Simulation summary

Within r²SCAN+rVV10, NiCo3Te8 (C2/m) is found to have a N(EF) with SOC of 0.38 per eV per atom.

Within r2SCAN, Ta2Nb2Mn (I4/mmm) is found to have an average net Bader charge per Ta atom of 0.31 e, an average net Bader charge per Nb atom of 0.04 e and an average net Bader charge per Mn atom of -0.70 e.

La7AgMn8O23 (Amm2) was studied in r²SCAN+U, where its EFG tensor eigenvalue Vzz for Ag equals 5.31 ×10²¹ V/m² and its EFG asymmetry parameter η at the Ag site equals 0.23.

Within r2SCAN, SrIrInGa (R3m) is found to have a colour parameter L* of 80, a color coordinate a* of 1, a CIE b* of 1 and a C* (CIELAB color) of 2.